Q: What does the study of doping limits (r²SCAN, against HSE06's band edges) give for AuLuBa2O4 (P4/mmm)?
A: The p-type dopability limit above the valence band edge is 0.84 eV.

Task: estimate the r²SCAN result for Fe2Zn (P-3m1).
Answer: average energy of a set of vacancies 1.45 eV

Task: estimate the the study of a defect (r²SCAN, against HSE06's band edges, with one trapped carrier's self-interaction removed) result for an Ag(Cd) center in ZnCd4S5 (R3m).
Answer: defect formation enthalpy at mid-gap E_F under the growth conditions most favourable to the defect 0.58 eV

Q: What does r²SCAN+rVV10 give for Pd2K2Ge (I4/mmm)?
A: The heat of formation is -0.15 eV/atom.

Experiment gives Ag0.5In0.5ZnS2 (alloy) an optical gap of 1.95 eV (solid solution of ZnS and AgInS2).
Q: What does HSE06 with spin-orbit coupling give for InZn2AgS4 (I-4)?
A: The theoretical energy band gap is 2.13 eV.

Task: estimate the r²SCAN result for Y3BiS6 (P21).
Answer: net spin moment 0.00 μ_B/atom

Q: What does r²SCAN+rVV10 give for the (100) surface of AgCuZnSnSe4 (I-4)?
A: The E_surf is 0.68 J m⁻².

Task: estimate the r²SCAN result for a (010) slab of SnTiO4 (Cmmm).
Answer: adsorption energy of the undissociated H2 molecule with the r²SCAN meta-GGA -0.17 eV